compound, case, method, remark, result
"Hf(NMe2)4 adsorbed on chlorinated monoclinic HfO2(-111), with 2.3 terminal Cl and 6.9 bridging Cl per nm²", "coverage 0.76 per nm², intact", rev-vdW-DF2//r2SCAN+rVV10, not checked against measurements, binding energy to the surface (negative if bound) -0.62 eV
gas-phase reaction Sb(OEt)3 → Sb(OEt)2 + OEt, -, CCSD(T)//PBE0-D3(BJ), not checked against measurements, bond dissociation enthalpy at 298 K 328.0 kJ mol⁻¹
OH-terminated amorphous Al2O3 (7.2 OH nm⁻²), "reaction CH3S* + H2 → MeSH + H* at a full inhibitor layer of methanethiol (bound by MeSH + OH* → CH3S* + H2O; 4.5 per nm²), 1.11 nm² cell", optB88-vdW//r2SCAN+rVV10, r2SCAN+rVV10 missed its lab check on layers' densities and losses; one patch of a glass that a learned potential made; the slab has a lower form, activation barrier from the adsorbed state 1.63 eV; transition-state energy relative to the separated reactants 1.50 eV; energy of the adsorbed products relative to the separated reactants 0.54 eV; ΔE_rxn (separated reactants → separated products) 1.26 eV; energy required to desorb the gaseous product 0.72 eV
aqueous equilibrium [BaCl(H2O)7]⁺ + H2O ⇌ [BaCl(OH)(H2O)7] + H⁺, -, ωB97M-V/SMD//B3LYP-D4 with 12 explicit outer waters, this method missed its lab check; the method's mean absolute error on like measurements is 1.6 log units; a structure keeps a stray imaginary mode; a species often fell apart among outer waters, −log₁₀ Ka (T = 25 °C) 15.1; standard reaction free energy ΔG° at 25 °C 86.4 kJ mol⁻¹